Calculated properties

transition-state theory on r²SCAN+rVV10 run on bare Cu(111), reaction C3H4F3S* → C3H4F3* + S* at a full inhibitor layer of CF3C2H4SH (bound by CF3C2H4SH → C3H4SF3* + ½ H2; 6.1 per nm²), 1.48 nm² cell (remark: this method missed its lab check on layers' densities and losses; a structure isn't fully relaxed; the products may lie far above their lowest places; with estimated vibrations) finished: log10 k_r (reverse reaction, k_r in s⁻¹) at 250 °C = 11.1
transition-state theory on HSE06-D3(BJ)//r²SCAN+rVV10 run on a-HfO2 slab with 6.7 surface OH per nm², reaction O-H* + HfCp(NMe2)3 → O-Hf(C5H5)(NMe2)2* + HNMe2 (HfCp(NMe2)3 = (cyclopentadienyl)tris(dimethylamido)hafnium) at a full inhibitor layer of acetic acid (bound by AcOH + OH* → C2H3O2* + H2O; 6.7 per nm²), less one molecule per cell,, lateral cell area 1.19 nm², under 10 Pa of gas (remark: not checked against measurements; a surface atom is drawn up, over an unknown barrier; from a constrained structure, not a true saddle; one patch of a glass that a learned potential made; other bonds change too; the inhibitors move aside, over an unknown barrier; the top may be a constrained point on the way into the layer; with estimated vibrations) finished: log10 k_r (reverse reaction, k_r in s⁻¹) at 250 °C = -5.8